Calculated properties

gas-phase oxidative addition Ru(chd)(CO)2 + HF → RuH(chd)F(CO)2, chd: 1,3-cyclohexadiene by ωB97X-D3(BJ) => Hirshfeld partial charge on Ru in the reaction product 0.34 e